First-principles data

SiC [P63mc], N on C's site at the double Shockley stacking fault (6,2) on (0001), 4H polytype, Zhdanov numbers counted towards the Si face, charge +1, relative to its hexagonal site in the bulk on the polar fault's lower-energy side
functional: HSE06 on r2SCAN geometries (VASP)
remark: not checked against measurements; uncertain by about 0.01 eV from the potential step across the fault
site energy ΔE in a cubic stacking environment, 0.9 Å from the centre of the planar defect towards the cation-terminated face: 0.157 eV
site energy E$_{site}$ in cubic (ABC) stacking at a distance of 1.6 Å from the central plane of the fault in the anion-face direction: 0.092 eV
site energy E$_{site}$ in cubic (ABC) stacking at a distance of 4.1 Å from the central plane of the fault in the anion-face direction: 0.034 eV